Crystal  Space group  Case  Functional  E_bind (positive = bound) for (Ba_Hf–Sr_Hf)⁴⁻ from Ba_Hf²⁻ + Sr_Hf²⁻ [eV]
monoclinic hafnium oxide  No. 14  complex of Sr substituting for Hf and Ba substituting for Hf (Sr_Hf–Ba_Hf)  PBE0  -0.41